Simulation summary

| Formula | Space group | Method | Formation energy [eV atom⁻¹] |
|---|---|---|---|
| Al$_{3}$P$_{2}$N | Cmc2$_{1}$ | PET-OMat-S (machine-learned potential) | -0.80 |
| ScAlP$_{2}$ | P$\bar{4}$m2 | PBEsol | -0.67 |
| CaPb$_{3}$Te$_{4}$ | Pm$\bar{3}$m | PET-OMAD-S (machine-learned potential) | -0.69 |
| Sc$_{2}$BSi$_{2}$ | I4/mmm | r2SCAN | -0.12 |